First-principles data

## strontium–rhenium neutral-atom pair in isolation, lowest electronic state found, spin-unrestricted
scalar-relativistic r2SCAN results
S² expectation value at an internuclear distance of 0.8 Å: 0.75
S² expectation value at an internuclear distance of 0.9 Å: 0.75
S² expectation value at an internuclear distance of 1 Å: 0.75
S² expectation value at an internuclear distance of 1.1 Å: 0.75
S² expectation value at an internuclear distance of 1.2 Å: 0.75
S² expectation value at an internuclear distance of 1.3 Å: 0.76

## chromium–rhodium neutral-atom pair in isolation, lowest electronic state found, spin-unrestricted
scalar-relativistic r2SCAN results
S² expectation value at an internuclear distance of 0.25 Å: 0.75
S² expectation value at an internuclear distance of 0.3 Å: 0.76
S² expectation value at an internuclear distance of 0.35 Å: 0.76
S² expectation value at an internuclear distance of 0.4 Å: 0.76
S² expectation value at an internuclear distance of 0.45 Å: 0.75
S² expectation value at an internuclear distance of 0.5 Å: 0.75

## helium–sulfur neutral-atom pair in isolation, lowest electronic state found, spin-unrestricted
scalar-relativistic r2SCAN results
S² expectation value at an internuclear distance of 1.2 Å: 0.00
S² expectation value at an internuclear distance of 1.3 Å: 0.00
S² expectation value at an internuclear distance of 1.4 Å: 0.00
S² expectation value at an internuclear distance of 1.5 Å: 0.00
S² expectation value at an internuclear distance of 1.6 Å: 0.00
S² expectation value at an internuclear distance of 1.8 Å: 2.01

## rhodium–lanthanum neutral-atom pair in isolation, lowest electronic state found, spin-unrestricted
scalar-relativistic r2SCAN results
S² expectation value at an internuclear distance of 0.35 Å: 0.00
S² expectation value at an internuclear distance of 0.4 Å: 0.00
S² expectation value at an internuclear distance of 0.45 Å: 0.00
S² expectation value at an internuclear distance of 0.5 Å: 2.00
S² expectation value at an internuclear distance of 0.6 Å: 6.03
S² expectation value at an internuclear distance of 0.7 Å: 2.01

## germanium–bromine neutral-atom pair in isolation, lowest electronic state found, spin-unrestricted
scalar-relativistic r2SCAN results
S² expectation value at an internuclear distance of 0.25 Å: 0.75
S² expectation value at an internuclear distance of 0.3 Å: 0.75
S² expectation value at an internuclear distance of 0.35 Å: 0.75
S² expectation value at an internuclear distance of 0.4 Å: 0.75
S² expectation value at an internuclear distance of 0.45 Å: 0.75
S² expectation value at an internuclear distance of 0.5 Å: 0.75

## chromium–osmium neutral-atom pair in isolation, lowest electronic state found, spin-unrestricted
scalar-relativistic r2SCAN results
S² expectation value at an internuclear distance of 1.3 Å: 2.01
S² expectation value at an internuclear distance of 1.4 Å: 2.01
S² expectation value at an internuclear distance of 1.5 Å: 2.02
S² expectation value at an internuclear distance of 1.6 Å: 2.09
S² expectation value at an internuclear distance of 1.8 Å: 2.86
S² expectation value at an internuclear distance of 2 Å: 3.57

## phosphorus–osmium neutral-atom pair in isolation, lowest electronic state found, spin-unrestricted
scalar-relativistic r2SCAN results
S² expectation value at an internuclear distance of 1.2 Å: 0.76
S² expectation value at an internuclear distance of 1.3 Å: 0.76
S² expectation value at an internuclear distance of 1.4 Å: 0.75
S² expectation value at an internuclear distance of 1.5 Å: 0.76
S² expectation value at an internuclear distance of 1.6 Å: 0.76
S² expectation value at an internuclear distance of 1.8 Å: 0.77

## an isolated pair of neutral Li and Ne atoms, lowest electronic state found, spin-unrestricted
scalar-relativistic r2SCAN results
S² expectation value at an internuclear distance of 0.6 Å: 0.75
S² expectation value at an internuclear distance of 0.7 Å: 0.75
S² expectation value at an internuclear distance of 0.8 Å: 0.75
S² expectation value at an internuclear distance of 0.9 Å: 0.75
S² expectation value at an internuclear distance of 1 Å: 0.75
S² expectation value at an internuclear distance of 1.1 Å: 0.75

## magnesium–argon neutral-atom pair in isolation, lowest electronic state found, spin-unrestricted
scalar-relativistic r2SCAN results
S² expectation value at an internuclear distance of 0.125 Å: 0.00
S² expectation value at an internuclear distance of 0.15 Å: 0.00
S² expectation value at an internuclear distance of 0.2 Å: 0.00
S² expectation value at an internuclear distance of 0.25 Å: 0.00
S² expectation value at an internuclear distance of 0.3 Å: 2.00
S² expectation value at an internuclear distance of 0.35 Å: 2.00

## strontium–lutetium neutral-atom pair in isolation, lowest electronic state found, spin-unrestricted
scalar-relativistic r2SCAN results
S² expectation value at an internuclear distance of 2.4 Å: 3.86
S² expectation value at an internuclear distance of 2.6 Å: 3.85
S² expectation value at an internuclear distance of 2.8 Å: 3.83
S² expectation value at an internuclear distance of 3 Å: 3.81

## aluminum–lanthanum neutral-atom pair in isolation, lowest electronic state found, spin-unrestricted
scalar-relativistic r2SCAN results
S² expectation value at an internuclear distance of 0.6 Å: 2.01
S² expectation value at an internuclear distance of 0.7 Å: 6.01
S² expectation value at an internuclear distance of 0.8 Å: 6.02
S² expectation value at an internuclear distance of 0.9 Å: 6.03
S² expectation value at an internuclear distance of 1 Å: 6.05
S² expectation value at an internuclear distance of 1.1 Å: 6.06

## an isolated pair of neutral S and Pd atoms, lowest electronic state found, spin-unrestricted
scalar-relativistic r2SCAN results
S² expectation value at an internuclear distance of 0.25 Å: 2.02
S² expectation value at an internuclear distance of 0.3 Å: 2.77
S² expectation value at an internuclear distance of 0.35 Å: 0.00
S² expectation value at an internuclear distance of 0.4 Å: 0.00
S² expectation value at an internuclear distance of 0.45 Å: 0.00
S² expectation value at an internuclear distance of 0.5 Å: 0.00

## strontium–osmium neutral-atom pair in isolation, lowest electronic state found, spin-unrestricted
scalar-relativistic r2SCAN results
S² expectation value at an internuclear distance of 1.4 Å: 0.00
S² expectation value at an internuclear distance of 1.5 Å: 0.00
S² expectation value at an internuclear distance of 1.6 Å: 0.00
S² expectation value at an internuclear distance of 1.8 Å: 2.02
S² expectation value at an internuclear distance of 2 Å: 2.04
S² expectation value at an internuclear distance of 2.2 Å: 2.06

## argon–hafnium neutral-atom pair in isolation, lowest electronic state found, spin-unrestricted
scalar-relativistic r2SCAN results
S² expectation value at an internuclear distance of 0.3 Å: 2.01
S² expectation value at an internuclear distance of 0.35 Å: 2.01
S² expectation value at an internuclear distance of 0.4 Å: 2.01
S² expectation value at an internuclear distance of 0.45 Å: 0.00
S² expectation value at an internuclear distance of 0.5 Å: 0.00
S² expectation value at an internuclear distance of 0.6 Å: 0.00

## an isolated pair of neutral Ne and Rh atoms, lowest electronic state found, spin-unrestricted
scalar-relativistic r2SCAN results
S² expectation value at an internuclear distance of 0.5 Å: 0.79
S² expectation value at an internuclear distance of 0.6 Å: 0.79
S² expectation value at an internuclear distance of 0.7 Å: 0.79
S² expectation value at an internuclear distance of 0.8 Å: 0.80
S² expectation value at an internuclear distance of 0.9 Å: 0.77
S² expectation value at an internuclear distance of 1 Å: 0.76

## tungsten–rhenium neutral-atom pair in isolation, lowest electronic state found, spin-unrestricted
scalar-relativistic r2SCAN results
S² expectation value at an internuclear distance of 1.6 Å: 0.76
S² expectation value at an internuclear distance of 1.8 Å: 0.76
S² expectation value at an internuclear distance of 2 Å: 1.95

## scandium–silver neutral-atom pair in isolation, lowest electronic state found, spin-unrestricted
scalar-relativistic r2SCAN results
S² expectation value at an internuclear distance of 2 Å: 2.01
S² expectation value at an internuclear distance of 2.2 Å: 2.01
S² expectation value at an internuclear distance of 2.4 Å: 2.01

## yttrium–xenon neutral-atom pair in isolation, lowest electronic state found, spin-unrestricted
scalar-relativistic r2SCAN results
S² expectation value at an internuclear distance of 2.4 Å: 1.24
S² expectation value at an internuclear distance of 2.6 Å: 1.26
S² expectation value at an internuclear distance of 2.8 Å: 1.26
S² expectation value at an internuclear distance of 3 Å: 1.26
S² expectation value at an internuclear distance of 3.25 Å: 1.24
S² expectation value at an internuclear distance of 3.5 Å: 1.23

## molybdenum–antimony neutral-atom pair in isolation, lowest electronic state found, spin-unrestricted
scalar-relativistic r2SCAN results
S² expectation value at an internuclear distance of 0.35 Å: 3.77
S² expectation value at an internuclear distance of 0.4 Å: 0.77
S² expectation value at an internuclear distance of 0.45 Å: 0.85
S² expectation value at an internuclear distance of 0.5 Å: 15.77
S² expectation value at an internuclear distance of 0.6 Å: 0.75
S² expectation value at an internuclear distance of 0.7 Å: 0.75

## aluminum–rhenium neutral-atom pair in isolation, lowest electronic state found, spin-unrestricted
scalar-relativistic r2SCAN results
S² expectation value at an internuclear distance of 1.2 Å: 2.01
S² expectation value at an internuclear distance of 1.3 Å: 2.02
S² expectation value at an internuclear distance of 1.4 Å: 6.03
S² expectation value at an internuclear distance of 1.5 Å: 6.04
S² expectation value at an internuclear distance of 1.6 Å: 6.04
S² expectation value at an internuclear distance of 1.8 Å: 6.07

## Ti + Ti system (two neutral atoms in free space), lowest electronic state found, spin-unrestricted
scalar-relativistic r2SCAN results
S² expectation value at an internuclear distance of 0.2 Å: 0.00
S² expectation value at an internuclear distance of 0.25 Å: 0.00
S² expectation value at an internuclear distance of 0.3 Å: 0.00
S² expectation value at an internuclear distance of 0.35 Å: 0.00
S² expectation value at an internuclear distance of 0.4 Å: 0.00
S² expectation value at an internuclear distance of 0.45 Å: 0.00

## bromine–platinum neutral-atom pair in isolation, lowest electronic state found, spin-unrestricted
scalar-relativistic r2SCAN results
S² expectation value at an internuclear distance of 0.35 Å: 0.75
S² expectation value at an internuclear distance of 0.4 Å: 0.75
S² expectation value at an internuclear distance of 0.45 Å: 0.76
S² expectation value at an internuclear distance of 0.5 Å: 0.76
S² expectation value at an internuclear distance of 0.6 Å: 0.75
S² expectation value at an internuclear distance of 0.7 Å: 0.75

## carbon–yttrium neutral-atom pair in isolation, lowest electronic state found, spin-unrestricted
scalar-relativistic r2SCAN results
S² expectation value at an internuclear distance of 0.125 Å: 3.75
S² expectation value at an internuclear distance of 0.15 Å: 3.75
S² expectation value at an internuclear distance of 0.2 Å: 3.75
S² expectation value at an internuclear distance of 0.25 Å: 3.75
S² expectation value at an internuclear distance of 0.3 Å: 3.75
S² expectation value at an internuclear distance of 0.35 Å: 3.75

## beryllium–magnesium neutral-atom pair in isolation, lowest electronic state found, spin-unrestricted
scalar-relativistic r2SCAN results
S² expectation value at an internuclear distance of 1.2 Å: 2.20
S² expectation value at an internuclear distance of 1.3 Å: 2.19
S² expectation value at an internuclear distance of 1.4 Å: 2.17
S² expectation value at an internuclear distance of 1.5 Å: 2.15
S² expectation value at an internuclear distance of 1.6 Å: 2.03
S² expectation value at an internuclear distance of 1.8 Å: 2.04

## strontium–tungsten neutral-atom pair in isolation, lowest electronic state found, spin-unrestricted
scalar-relativistic r2SCAN results
S² expectation value at an internuclear distance of 0.8 Å: 0.00
S² expectation value at an internuclear distance of 0.9 Å: 0.00
S² expectation value at an internuclear distance of 1 Å: 2.01
S² expectation value at an internuclear distance of 1.1 Å: 2.01
S² expectation value at an internuclear distance of 1.2 Å: 2.01
S² expectation value at an internuclear distance of 1.3 Å: 2.01

## lanthanum–thallium neutral-atom pair in isolation, lowest electronic state found, spin-unrestricted
scalar-relativistic r2SCAN results
S² expectation value at an internuclear distance of 1.5 Å: 0.00
S² expectation value at an internuclear distance of 1.6 Å: 0.00
S² expectation value at an internuclear distance of 1.8 Å: 0.00
S² expectation value at an internuclear distance of 2 Å: 0.00
S² expectation value at an internuclear distance of 2.2 Å: 0.00
S² expectation value at an internuclear distance of 2.4 Å: 2.02

## argon–scandium neutral-atom pair in isolation, lowest electronic state found, spin-unrestricted
scalar-relativistic r2SCAN results
S² expectation value at an internuclear distance of 3 Å: 1.25
S² expectation value at an internuclear distance of 3.25 Å: 1.24
S² expectation value at an internuclear distance of 3.5 Å: 1.23

## rhodium–silver neutral-atom pair in isolation, lowest electronic state found, spin-unrestricted
scalar-relativistic r2SCAN results
S² expectation value at an internuclear distance of 0.8 Å: 2.01
S² expectation value at an internuclear distance of 0.9 Å: 2.01
S² expectation value at an internuclear distance of 1 Å: 2.02
S² expectation value at an internuclear distance of 1.1 Å: 6.01
S² expectation value at an internuclear distance of 1.2 Å: 2.65
S² expectation value at an internuclear distance of 1.3 Å: 2.12

## sulfur–mercury neutral-atom pair in isolation, lowest electronic state found, spin-unrestricted
scalar-relativistic r2SCAN results
S² expectation value at an internuclear distance of 1.3 Å: 0.00
S² expectation value at an internuclear distance of 1.4 Å: 0.00
S² expectation value at an internuclear distance of 1.5 Å: 0.00
S² expectation value at an internuclear distance of 1.6 Å: 0.00
S² expectation value at an internuclear distance of 1.8 Å: 0.00
S² expectation value at an internuclear distance of 2 Å: 0.00

## boron–arsenic neutral-atom pair in isolation, lowest electronic state found, spin-unrestricted
scalar-relativistic r2SCAN results
S² expectation value at an internuclear distance of 0.8 Å: 0.00
S² expectation value at an internuclear distance of 0.9 Å: 0.00
S² expectation value at an internuclear distance of 1 Å: 0.00
S² expectation value at an internuclear distance of 1.1 Å: 0.00
S² expectation value at an internuclear distance of 1.2 Å: 0.00
S² expectation value at an internuclear distance of 1.3 Å: 0.00

## an isolated pair of neutral Zn and W atoms, lowest electronic state found, spin-unrestricted
scalar-relativistic r2SCAN results
S² expectation value at an internuclear distance of 0.35 Å: 0.00
S² expectation value at an internuclear distance of 0.4 Å: 0.00
S² expectation value at an internuclear distance of 0.45 Å: 0.00
S² expectation value at an internuclear distance of 0.5 Å: 0.00
S² expectation value at an internuclear distance of 0.6 Å: 2.05
S² expectation value at an internuclear distance of 0.7 Å: 2.02

## phosphorus–palladium neutral-atom pair in isolation, lowest electronic state found, spin-unrestricted
scalar-relativistic r2SCAN results
S² expectation value at an internuclear distance of 1.2 Å: 3.76
S² expectation value at an internuclear distance of 1.3 Å: 3.76
S² expectation value at an internuclear distance of 1.4 Å: 3.76
S² expectation value at an internuclear distance of 1.5 Å: 3.76
S² expectation value at an internuclear distance of 1.6 Å: 3.76
S² expectation value at an internuclear distance of 1.8 Å: 3.76